First-principles data

Q: What does r²SCAN give for La4SiO8 (Pnma)?
A: The number of electrons in occupied 2p states per O atom is 4.8 and the centroid of the occupied O 2p PDOS (E$_{VBM}$ = 0) is -1.69 eV.